SiBr₂Cl₂(ads) → SiBrCl₂(ads) + Br(ads) on tetragonal MoSi₂(110) (Mo/Si termination); rev-vdW-DF2 (remark: the saddle has no imaginary mode on a rigid slab; the barrier may be too low, as DFT didn't follow the whole path); Si-Br bond length in the transition state (breaking bond): 4.08 angstrom; Q_ads^TS (Bader, net): -0.99 e; ZPE correction to E_a,fwd: 0.00 eV